RPBE//rev-vdW-DF2 predicts that c-[C(C(C)(CH2))CCC(CH3)(O)CHCH]* → c-[C(C(C)(CH))CCC(CH3)(O)CHCH]* + H* on Ru(10-11) has an activation energy (E_a) relative to the adsorbed reactant state of 0.85 eV.

RPBE//rev-vdW-DF2 predicts that the dissociation of adsorbed MoCl2 into adsorbed MoCl and Cl on Mo(321) has an activation energy (E_a) relative to the adsorbed reactant state of 0.14 eV.